DFT results

Crystal & Case & Functional & Electron affinity (EA) [eV] \\
\hline
(100)-oriented orthorhombic InLiS2 surface & 13.8 Å thick film & r²SCAN & 4.0 \\